Computed values

crystal & symmetry & functional & bulk modulus B0 [GPa] \\
\hline
Mg3BN3 & P63/mmc & DFT-PBE & 99 \\